Calculated properties

| compound | system | method | remark | result |
|---|---|---|---|---|
| β-Al₁.₂₅Ga₀.₇₅O₃–β-Al₁.₅In₀.₂₅Ga₀.₂₅O₃ heterointerface on β-Al₁.₅In₀.₂₅Ga₀.₂₅O₃(001) | - | a dielectric-dependent hybrid with spin–orbit coupling | this method failed a lab check: barrier for holes | valence band offset (first layer relative to the second layer) 0.051 eV |
| amorphous Mg0.7Zn0.3O1 on GaN | - | dielectric-dependent PBE0 | a learned potential made the glass | calculated gate dielectric bandgap 4.513 eV |
| TiSi₂(010) [Cmcm]/face-centered cubic Pd(100) junction | - | r²SCAN+rVV10 | - | work of separation 4.61 J/m^2; shortest distance across the interface 2.29 Å; work function difference (film minus the substrate) -0.96 eV |
| tetragonal Ba₂ZrO₄(001)/rhombohedral CaSnF₆(112̄0) junction | - | r²SCAN+rVV10 | - | work of separation 0.58 J/m^2; shortest distance across the interface 2.16 Å; dipole-induced potential shift at the interface -0.95 eV |
| In0.6875Al0.3125As/Al0.5Ga0.5Sb on InAs(001) | - | HSE06 with spin–orbit coupling | - | conduction band offset (second layer relative to the first layer) 0.899 eV; valence band offset (first layer relative to the second layer) -0.471 eV; calculated bandgap of the first layer 0.749 eV; calculated bandgap of the second layer 1.177 eV |
| AlN(0001̄) contacted by TaCr₂ | - | r²SCAN with HSE06 band edges | this method failed its lab check | barrier height ΦBn 1.94 eV; barrier height ΦBp 3.67 eV |
| Si(111) contacted by CaSi, with segregated As | - | r²SCAN with HSE06 band edges | this method failed its lab check | barrier height ΦBn 0.69 eV; barrier height ΦBp 0.43 eV |
| C2/m NbAs2(20-1) on I-42d CuAlSe2(101) | - | r²SCAN+rVV10 with HSE06 band edges | this method failed a lab check: a barrier's change between two metals on one substrate | barrier height ΦBn 1.28 eV; barrier height ΦBp 1.03 eV |
| Ag with Al in solid solution | - | r²SCAN | - | slope of SFE versus solute concentration -0.840 mJ/m² per at.%; SFE of the solute-free matrix 18.212 mJ/m²; ΔV per solute atom -2.461 Å^3 |
| C substituting for N at the TiN(111)/GaN(101̄0) interface | 2D concentration of 3.03×10¹⁴ atoms per cm² | HSE | the contact is strongly strained; the reference site may not be converged; a lone dopant may differ; an idealized interface; the same calculation in r2SCAN failed its lab check on Si and Ge | ΔE_seg (GaN bulk → interface) -1.82 eV; ΔE_seg (TiN bulk → interface) 0.72 eV; ΔE for solute transfer (bulk GaN → bulk TiN) -2.54 eV |
| P6/mmm VB2(10-12) on Fd-3m LiGa(110) | - | r²SCAN+rVV10 | - | work of separation 2.72 J/m^2; shortest distance across the interface 2.24 Å; work function difference (film minus the substrate) -0.18 eV |
| GaN channel with an amorphous Pr₀.₇Al₀.₃O₁.₅ dielectric | - | dielectric-dependent PBE0 | a learned potential made the glass; 4f levels left out | calculated gate dielectric bandgap 5.345 eV |